DFT results

formula	space group	case	theory	remark	result
alpha-quartz silica	-	P substitutional on O, net spin 1 μB at charge +2 and 2 μB at charge +1, in a metastable form at charge +2	DD-r2SCAN	it has rearranged away from the named sites; the spin is unsure	E(+1/+2) - E_VBM 3.10 eV; E_CBM - E(+1/+2) 7.48 eV
a-InGaZnO4 at a low density of 5.53 g/cm³	-	Ga atom (bonded to 4 O; 2.80 Å from the defect) at interstitial H (charge +1; as a hydroxyl; nearest metals In at 2.6 Å, In at 2.6 Å, Ga at 2.8 Å, Zn at 3.1 Å and In at 3.1 Å)	HSE06 on r2SCAN geometries	such values missed their lab check; a learned potential made the glass; includes a lasting rearrangement of the glass	C_Q(⁷¹Ga) -20.9 MHz
monoclinic hafnium oxide	P21/c	Sr substitutional on Hf, net spin 1 μB at charge +1 and 0 μB at charge 0, in a metastable form at charge 0	r²SCAN	from an extrapolated curve; such barriers missed their lab check, and real ones can be far lower	classical electron capture barrier at charge +1 from the configuration coordinate diagram 1.43 eV
Ru(0001) with a terrace Cl coverage of 1.0 nm⁻²	-	etch step *RuO2 + *Cl → RuO2Cl(g) (the Ru is an adatom, and takes Cl from the terrace), 1.01 nm² cell	transition-state theory on rev-vdW-DF2//r2SCAN+rVV10	not checked against measurements; a structure isn't fully relaxed; its electronic state is in doubt; the products lie above the transition state	log10 of the rate constant for crossing the barrier from the initial state, in s⁻¹, at 25 °C -4.4; log10 of the rate constant for crossing the barrier from the initial state, in s⁻¹, at 250 °C 3.4; log10 of the rate constant for crossing the barrier from the initial state, in s⁻¹, at 600 °C 7.5
silicon (100)-(2×1) surface passivated with one NH2 and one H per dimer, NH2 groups in a line on one side of the dimer row	-	reaction N-H* + Hf(NEtMe)4 → N-Hf(NEtMe)3* + HNEtMe (first ligand exchange), 1.18 nm² cell	transition-state theory on ωB97M-V//r2SCAN+rVV10	r2SCAN+rVV10 missed its lab check on barriers; crowded by its periodic images	log10 of the surface reaction rate constant in s⁻¹, starting from the adsorbed state, at 100 °C 7.5; log10 of the surface reaction rate constant in s⁻¹, starting from the adsorbed state, at 200 °C 8.5; log10 of the surface reaction rate constant in s⁻¹, starting from the adsorbed state, at 300 °C 9.3; log10 of the surface reaction rate constant in s⁻¹, starting from the adsorbed state, at 400 °C 9.8